With DFT (LDA), we obtain for Tl₃AsSe₂S (No. 8) (+1.6% uniaxial strain along [001], other dimensions held) a strain energy per atom of 0.858 meV/atom and a tension-positive uniaxial stress of 0.645 GPa.
Calculations on hexagonal La₂O₃ (No. 164) (+3% biaxial strain in the (0001) plane) with PW91 yield a strain energy per atom of 19.67 meV/atom and a half-trace of the in-plane stress tensor (compression negative) of 5.911 GPa.